DFT results

Calculations on the initial uptake of (1-ethyl-1,4-cyclohexadiene)(ethylbenzene)ruthenium after the inhibitor butylphosphonic acid (100 Pa; a layer with a one-molecule gap in each cell wherever it stays, which leaves SiOCH with none) on bare Ru(0001) against SiOCH (modelled by methylated amorphous SiO2 with 2.8 Si-CH3 and 1.4 OH per nm²) (at 10 Pa precursor) with transition-state theory on rev-vdW-DF2//r2SCAN+rVV10 (no better than guessing on published processes) (remark: this method missed its lab check on sticking probabilities; first steps on ideal surfaces, not a film's selectivity; one patch of a glass that a learned potential made; the limits are for a further step that takes 1 s or no time; the slab may have a lower form; this approach missed its lab check on selectivity; uptake on Ru(0001) may be too low; uptake on SiOCH may be too low) yield a lower limit of log10 of the uptake rate on Ru(0001) over that on SiOCH (150 °C) of -41.7, a lower limit of log10 of the uptake rate on Ru(0001) over that on SiOCH (250 °C) of -33.3, a upper limit of log10 of the uptake rate on Ru(0001) over that on SiOCH (150 °C) of -39.2 and a upper limit of log10 of the uptake rate on Ru(0001) over that on SiOCH (250 °C) of -28.7.